formula & symmetry & case & theory & result & measured \\
\hline
tetragonal Hf2Ir2Co2ZnIn & #115 & - & r²SCAN & unit cell dimension a 4.439 Å; c-axis length 6.277 Å; mass density 13.95 g cm⁻³; mean nearest-neighbour (NN) spacing 2.702 Å & - \\
orthorhombic CuAg5 & #65 & - & r²SCAN & unit cell dimension a 4.027 Å; unit cell dimension b 12.05 Å; c-axis length 4.053 Å; mass density 10.18 g cm⁻³; mean nearest-neighbour (NN) spacing 2.811 Å; smallest first-neighbour distance of copper 2.809 Å & - \\
monoclinic Rb2K2AuBr2Cl & #10 & ε_biax = +2.4% in the (001) plane & HSE06 & unit cell dimension a 8.534 Å; unit cell dimension b 4.897 Å; c-axis length 8.209 Å; mass density 3.315 g cm⁻³; mean nearest-neighbour (NN) spacing 3.395 Å; smallest first-neighbour distance of potassium 3.378 Å & - \\
cubic CaPb3 & #221 & - & r²SCAN & unit cell dimension a 4.923 Å; mass density 9.207 g cm⁻³; mean nearest-neighbour (NN) spacing 3.481 Å & a = 4.91 Å (L1_2) \\
tetragonal LiHg2AlSe4 & #82 & - & GGA-PBEsol & unit cell dimension a 5.873 Å; c-axis length 11.92 Å; mass density 6.066 g cm⁻³; mean nearest-neighbour (NN) spacing 2.483 Å & - \\
TiZr2C2 & Immm & +3% biaxial strain in the (001) plane & r²SCAN & unit cell dimension a 3.321 Å; unit cell dimension b 4.849 Å; c-axis length 9.401 Å; mass density 5.579 g cm⁻³; mean nearest-neighbour (NN) spacing 2.248 Å; smallest first-neighbour distance of titanium 2.245 Å & - \\
monoclinic SrGaTaO5 & #15 & +0.75% uniaxial deformation along [010] & HSE06 & unit cell dimension a 6.945 Å; unit cell dimension b 9.313 Å; c-axis length 7.492 Å; mass density 6.300 g cm⁻³; mean nearest-neighbour (NN) spacing 1.954 Å; smallest first-neighbour distance of gallium 1.844 Å & - \\
tetragonal FeNi9Zn2 & #123 & ε_biax = -1% in the (001) plane & GGA-PBEsol & unit cell dimension a 3.472 Å; c-axis length 10.64 Å; mass density 9.256 g cm⁻³; mean nearest-neighbour (NN) spacing 2.450 Å; smallest first-neighbour distance of nickel 2.444 Å; largest Ni–ligand distance in the first coordination shell 2.514 Å & - \\
CrAs2Se6 & R3 & +0.8% biaxial strain in the (0001) plane & rev-vdW-DF2 & unit cell dimension a 6.410 Å; c-axis length 19.85 Å; mass density 4.767 g cm⁻³; mean nearest-neighbour (NN) spacing 2.419 Å; smallest first-neighbour distance of arsenic 2.403 Å; largest As–ligand distance in the first coordination shell 2.430 Å & - \\
rhombohedral LaLuAsBi & #160 & - & r²SCAN & unit cell dimension a 4.357 Å; c-axis length 21.55 Å; mass density 8.403 g cm⁻³; mean nearest-neighbour (NN) spacing 3.014 Å; smallest first-neighbour distance of bismuth 3.095 Å; largest Bi–ligand distance in the first coordination shell 3.270 Å & - \\
Li3SbS4 & I4/mmm & at 3 GPa & r²SCAN & unit cell dimension a 5.142 Å; c-axis length 10.09 Å; mass density 3.372 g cm⁻³; mean nearest-neighbour (NN) spacing 2.481 Å; smallest first-neighbour distance of lithium 2.522 Å; largest Li–ligand distance in the first coordination shell 2.647 Å & - \\
C20H10N4S2 & P-1 & at 3 GPa & r2SCAN+D3(BJ) & unit cell dimension a 3.525 Å; unit cell dimension b 6.830 Å; c-axis length 14.42 Å; mass density 1.786 g cm⁻³; mean nearest-neighbour (NN) spacing 1.199 Å; smallest first-neighbour distance of hydrogen 1.027 Å & - \\